Calculated properties

Q: What does DFT (PBEsol) give for ReO3-type AlF3?
A: The min. optical phonon freq. at Γ (imag. as negative) is 216.6 cm⁻¹, the orientationally averaged electronic relative permittivity εr,∞ is 1.915, the n_avg (long-wavelength limit, mean over directions) is 1.384 and the birefringence (ne − no) is 0.000.
Experimentally, AlF3 (triclinic) has a refractive index of 1.38 (at 589 nm).

Task: estimate the DFT (PBEsol) result for chalcopyrite ZnSiAs2.
Answer: lattice parameter along the a axis 5.595 angstrom, unit-cell edge length c 10.93 angstrom, crystal density 4.722 g/cm^3 and mean distance to the closest neighbouring atom 2.388 angstrom
When it is measured, a = 5.61, c = 10.88 Å (chalcopyrite, 298 K) and the density is 4.7 g/cm³ (chalcopyrite).

Task: estimate the DFT (PBE) result for In3Mg (I4/mmm, #139).
Answer: enthalpy of formation 0.0 eV atom⁻¹

Task: estimate the DFT (PBEsol) result for ordered Hf0.5Zr0.5SiO4 (I-4m2, #119) (-1.6% uniaxial strain parallel to [100]).
Answer: hole effective mass (harmonic mean over directions) 2.198 m_e, strain-induced change in total energy 3.565 meV/atom and axial stress under uniaxial loading (tensile positive) -6.334 GPa

Task: estimate the SevenNet-l3i5+D3(BJ) (machine-learned potential) result for ordered InGa0.5Al0.5O3 (Cm, #8) (+2% biaxial strain parallel to (001), zero out-of-plane strain).
Answer: strain-induced change in total energy 9.751 meV/atom and average in-plane stress (tensile positive) 6.210 GPa

Q: What does r2SCAN meta-GGA give for Ni3Co3FeMn (P4mm, #99)?
A: The magnetization M is 1.7 μ_B/atom.

Task: estimate the MACE-MPA-0 (machine-learned potential) result for HfSn2SiO8 (Pm).
Answer: V/N 11 Å³ per atom

Task: estimate the DFT (PBE) result for NiFeSi2 (P21, #4) (+2% uniaxial strain parallel to [100]).
Answer: distance from silicon to the furthest atom in its first coordination sphere 2.828 angstrom and mean transverse strain ε_trans -0.552 %

Task: estimate the r2SCAN meta-GGA result for Co2NiSe4 (Fd-3m, #227) (lattice fixed to that of NiCo2S4).
Answer: density of states N(E) averaged over approximately EF ± 0.4 eV 0.334 states/eV per atom

Q: What does r2SCAN meta-GGA give for rock-salt RbBr (Fm-3m) (at 3 GPa)?
A: The lattice parameter along the a axis is 6.596 angstrom, the crystal density is 3.828 g/cm^3, the mean distance to the closest neighbouring atom is 3.298 angstrom, the shortest bond length from Br to its first coordination sphere is 3.298 angstrom, the distance from bromine to the furthest atom in its first coordination sphere is 3.298 angstrom and the relative change in volume ΔV/V0 is -13.64 %.
When RbBr (Fm-3m) at ambient pressure is measured, a = 6.85 Å. When RbBr (cubic, Fm-3m) at ambient pressure is measured, the density is 3.35 g/cm³ (298 K).

Q: What does r2SCAN+D3(BJ) give for Al3PAs2 (P3m1, #156)?
A: The effective mass of electrons is 0.32 m_e.

Task: estimate the DFT (PBE) result for Ge3Sn3N8 (P-6) (+2.4% biaxial strain in the (0001) plane, other dimensions held).
Answer: calculated energy band gap 0.1 eV

Task: estimate the HSE06@PBE result for scheelite HfGeO4 (+2.25% uniaxial strain parallel to [110]).
Answer: calculated energy band gap 5.8 eV

Q: What does DFT (PBEsol) give for RuScLa2O6 (P4/mmm, #123)?
A: The V/N is 13 Å³ per atom.

Task: estimate the optB88-vdW result for Nb2Sr3S7 (C2/m, #12) (at 1 GPa).
Answer: calculated energy band gap 0.0 eV

Task: estimate the DFT (PBEsol) result for LaAlO3 (P3m1).
Answer: low-frequency dielectric constant 24
When LaAlO3 (phase not stated) is measured, the static permittivity is 23.4 (substrate, microwave).